Simulation summary

a mean-field microkinetic model on optB88-vdW//rev-vdW-DF2 (worse than guessing on published processes) run on thermal ALD of CoSi2 on Si-terminated CoSi2(111) from Co(tmeda)Cl2, then SiHCl3, then H2, doses: 10 Pa for 2 s then 100 Pa for 10 s then 100 Pa for 10 s, with 5 s purges, tmeda: tetramethylethylenediamine (remark: this model missed its lab check; growth from the precursor alone may be false; the precursor already loosens a ligand as it lands; the model has no sink for the precursor's carbon, so any that stays limits growth; some by-products' volatility is assumed; saturation is unsure, as dense layers rebuild the surface; self-limited growth, off the film's composition) finished: net Co growth per cycle (300 °C) = 7.3 atoms/nm², net Si growth per cycle (300 °C) = 1.6 atoms/nm²